Simulation summary

InGaZnO$_{4}$ (amorphous, low density, 4.75 g/cm³), O atom (bonded to 2 In and 2 Zn; 3.54 Å from the defect) at an O vacancy holding one H (charge -1; as H on metal; the missing O was bonded to 1 In, 1 Ga and 1 Zn; nearest metals In at 1.7 Å, Zn at 1.8 Å, Ga at 2.3 Å, In at 3.7 Å and In at 4.2 Å) by HSE06 on r2SCAN geometries (remark: such values missed their lab check; a learned potential made the glass; metals trap two of the electrons, and in HSE06 such forms are almost never as stable as charge +1; the sign means little, as η is near 1) -> NQCC C_Q for ¹⁷O -2.08 MHz